Calculated properties

At the r²SCAN level, GaAl4P5 in I-4 shows a lowest optical phonon at the zone centre (negative if imaginary) of 142.7 cm⁻¹, a mean lattice thermal conductivity at 300 K of 43.16 W/(m K), a lattice thermal conductivity across the c axis at 300 K of 43.37 W/(m K), a lattice thermal conductivity along the c axis at 300 K of 42.74 W/(m K) and a mean lattice thermal conductivity at 300 K with a single isotope of each element of 44.13 W/(m K).
At the r²SCAN level, CoTaGe in P4/nmm, no. 129 (under uniaxial strain of -0.75% in the [001] direction) shows a lowest optical phonon at the zone centre (negative if imaginary) of 92.76 cm⁻¹.
According to PET-OMAD-S (machine-learned potential), PbMgP2O8 in C2/m, no. 12 has a lowest optical phonon at the zone centre (negative if imaginary) of 87.04 cm⁻¹, a mean lattice thermal conductivity at 300 K of 4.709 W/(m K) and a mean lattice thermal conductivity at 300 K with a single isotope of each element of 4.726 W/(m K).
At the SevenNet-0 (machine-learned potential) level, In2Ni in Fm-3m, no. 225 shows a lowest optical phonon at the zone centre (negative if imaginary) of 111.8 cm⁻¹.
At the r²SCAN level, ZrLiNaSe3 in C2/m, no. 12 ((001) in-plane biaxial strain of -1.6%) shows a lowest optical phonon at the zone centre (negative if imaginary) of 65.93 cm⁻¹.
According to PBEsol, Y2CoRu3P4 in C222 (+2% biaxial strain in the (001) plane) has a lowest optical phonon at the zone centre (negative if imaginary) of 93.58 cm⁻¹.
At the PBEsol level, CrP2 in P6_3/mmc, no. 194 shows a lowest optical phonon at the zone centre (negative if imaginary) of 114.9 cm⁻¹.
At the r²SCAN level, LaSbS2F2 in Pmn21 (+0.75% biaxial strain in the (001) plane) shows a lowest optical phonon at the zone centre (negative if imaginary) of -84.55 cm⁻¹, a mean electronic relative permittivity of 5.692 and a long-wavelength refractive index (mean over directions) of 2.386.